bare W(110), surface W atom (bonded to 10 W, and to Cl and Mo of the adsorbate; level with the adsorbate-free surface's top heavy atom; one of 2 alike) beside reacted MoO2Cl2 (split into ClMoO2 (on W) and Cl (on W)), coverage 0.88 per nm²
functional: r²SCAN ΔSCF on r²SCAN+rVV10 geometries
remark: its lab check passed, but had no case like this; other products may be lower
tungsten 4f7/2 electron binding energy below the Fermi level after calibration against a single experimental peak: 31.14 eV
tungsten 4f7/2 core-electron binding energy shift (ΔCEBE) from the same level in the substrate: -0.25 eV
initial-state contribution to the W 4f7/2 core-level shift relative to the substrate peak: -0.12 eV
final-state relaxation term in BE(W 4f7/2) − BE(substrate W 4f7/2): -0.13 eV